Computed values

At the HSE06 hybrid DFT level, Li$_{3}$AlH$_{6}$ in R-3 shows a calculated band gap of 4.7 eV.